DFT results

orthorhombic BaO4IBr [Aea2] by r²SCAN+D3(BJ)-ATM (remark: doubtful: the cell and its end members may not have kept one structure) -> mixing energy relative to BaO4Br2 and BaO4I2 in the Ccce structure 0.585 meV/atom